rev-vdW-DF2 predicts that the reaction CHCHCCHCCH* + O* → CHCCHCCHC* + OH* on the Rh(100) surface has a stretched C-H bond length in the TS geometry (bond breaking) of 1.36 angstrom, a hydrogen-oxygen distance in the activated complex (bond being formed) of 1.24 angstrom, a magnitude of the TS imaginary frequency with the slab atoms held fixed of 1429 cm⁻¹, a Bader charge on the adsorbate in the transition state (net) of -1.31 e and a change in forward activation energy on including zero-point energy of -0.10 eV.
rev-vdW-DF2 predicts that the reaction Ir(C2H4)2(acac)* → Ir(CH3C(O)CC(CH3)O)(C2H4)2* + H* on Ir(211) precovered with 6.6 CH3 per nm² (1.82 nm² cell, acac: acetylacetonate) (remark: the barrier may be far too high, as the path may not begin at the reactant's lowest pose; DFT didn't follow the whole path) has a stretched C-H bond length in the TS geometry (bond breaking) of 1.48 angstrom, a magnitude of the TS imaginary frequency with the slab atoms held fixed of 627 cm⁻¹, a Bader charge on the adsorbate in the transition state (net) of -0.06 e and a change in forward activation energy on including zero-point energy of -0.22 eV.
rev-vdW-DF2 gives HCOOH* dissociating to COOH* + H* on Ru(0001) at 1.9 chd/nm² (1.59 nm² cell, chd: 1,3-cyclohexadiene) a stretched C-H bond length in the TS geometry (bond breaking) of 1.35 angstrom, a magnitude of the TS imaginary frequency with the slab atoms held fixed of 270 cm⁻¹, a Bader charge on the adsorbate in the transition state (net) of -0.61 e and a change in forward activation energy on including zero-point energy of -0.12 eV.
rev-vdW-DF2 gives H elimination from adsorbed cyclo[CH2CH2CH2CH2CH2] to adsorbed cyclo[CH2CH2CH2CH2CH] plus adsorbed H on the Si-terminated Mo5Si3(110) surface a stretched C-H bond length in the TS geometry (bond breaking) of 1.56 angstrom, a magnitude of the TS imaginary frequency with the slab atoms held fixed of 913 cm⁻¹, a Bader charge on the adsorbate in the transition state (net) of -0.31 e and a change in forward activation energy on including zero-point energy of -0.17 eV.
rev-vdW-DF2 predicts that the loss of one H atom from adsorbed CH3C(CH2)O to the Pt(111) surface, leaving CH2C(CH2)O* and H* has a stretched C-H bond length in the TS geometry (bond breaking) of 1.45 angstrom, a magnitude of the TS imaginary frequency with the slab atoms held fixed of 841 cm⁻¹, a Bader charge on the adsorbate in the transition state (net) of -0.09 e and a change in forward activation energy on including zero-point energy of -0.14 eV.
rev-vdW-DF2 predicts that CH3CH(CH2)NCHCNC(CH3)CH3* → CH3CH(CH)NCHCNC(CH3)CH3* + H* on Co/Si-terminated CoSi2(110) has a stretched C-H bond length in the TS geometry (bond breaking) of 1.65 angstrom, a magnitude of the TS imaginary frequency with the slab atoms held fixed of 727 cm⁻¹, a Bader charge on the adsorbate in the transition state (net) of -2.21 e and a change in forward activation energy on including zero-point energy of -0.16 eV.
rev-vdW-DF2 gives the reaction cyclo[CH2CH2CH2CH2CH2]* → cyclo[CH2CH2CH2CH2CH]* + H* on Al-terminated Ni2Al3(10-11) a stretched C-H bond length in the TS geometry (bond breaking) of 1.50 angstrom, a magnitude of the TS imaginary frequency with the slab atoms held fixed of 1184 cm⁻¹, a Bader charge on the adsorbate in the transition state (net) of -0.81 e and a change in forward activation energy on including zero-point energy of -0.17 eV.
rev-vdW-DF2 gives the reaction Ti(N(CH3)2)4* → Ti(CH3NCH2)(N(CH3)2)3* + H* on Si/Ti-terminated Ti5Si3(0001) (remark: the program warned about an electronic state) a stretched C-H bond length in the TS geometry (bond breaking) of 1.44 angstrom, a magnitude of the TS imaginary frequency with the slab atoms held fixed of 762 cm⁻¹, a Bader charge on the adsorbate in the transition state (net) of -0.78 e and a change in forward activation energy on including zero-point energy of -0.20 eV.